At the HSE06 hybrid DFT level, a Bi dopant on a Nb site (4-fold site) in orthorhombic Nb5Si3 (space group Fmmm) (1 out of 20) shows a density of states within about 0.4 eV of the Fermi energy of 0.387 states/eV per atom.

At the r2SCAN+rVV10 level, a W dopant on a Ta site (next to 12 Co and 4 Ta) in tetragonal TiTa3Co8 (space group P-4m2) (1 out of 6) shows a density of states within about 0.4 eV of the Fermi energy of 1.065 states/eV per atom, a degree of spin polarisation around EF of -5.89 %, a net spin magnetization integrated over the cell of 23.44 μ_B and a maximum atom-resolved spin moment of 1.541 μ_B.

According to BLYP, Ti2FeIr2PdZnGa (space group I212121) has a density of states within about 0.4 eV of the Fermi energy of 0.385 states/eV per atom, a degree of spin polarisation around EF of 10.14 % and a maximum atom-resolved spin moment of 0.519 μ_B.

According to DFT (PBEsol), Mg2Ni3As (space group R-3m) has a density of states within about 0.4 eV of the Fermi energy of 0.497 states/eV per atom.

At the LAK level, Al substituting for Co in Zr2CoNi (space group P21/m) (25% Al) shows a density of states within about 0.4 eV of the Fermi energy of 0.699 states/eV per atom.

According to optB88-vdW, a neutral Mg-on-Al antisite (4-fold site) in tetragonal SrMgAl3 (space group I-4m2) (45-atom supercell) has a density of states within about 0.4 eV of the Fermi energy of 0.323 states/eV per atom.

According to DFT (PBEsol), trigonal MnCo3Ga2 (space group P-3m1) has a density of states within about 0.4 eV of the Fermi energy of 0.653 states/eV per atom, a degree of spin polarisation around EF of 40.61 % and a maximum atom-resolved spin moment of 2.770 μ_B.

According to rMS-RPBEl, a neutral N monovacancy (site 4 of 4) in monoclinic In3N2As (space group Cm) (36-atom supercell) has a density of states within about 0.4 eV of the Fermi energy of 0.142 states/eV per atom.

According to HISS, TaTi2Fe (space group Ama2) has a density of states within about 0.4 eV of the Fermi energy of 0.505 states/eV per atom.

According to HSE12, a neutral Ga monovacancy in hexagonal LaNiGa (space group P63/mmc) (24-atom supercell) has a density of states within about 0.4 eV of the Fermi energy of 0.674 states/eV per atom.

According to r2SCAN+SOC, tetragonal AgCuZnGeTe4 (space group I-4) has a density of states within about 0.4 eV of the Fermi energy of 0.131 states/eV per atom.

At the DFT (PBEsol) level, rhombohedral YZr2Zn9 (space group R-3m) shows a density of states within about 0.4 eV of the Fermi energy of 0.668 states/eV per atom, a Voigt–Reuss–Hill shear modulus of 53.72 GPa, a modulus of elasticity (Hill average) of 137.7 GPa, a c11 of 169.2 GPa, a c12 of 72.02 GPa and a c13 of 70.81 GPa.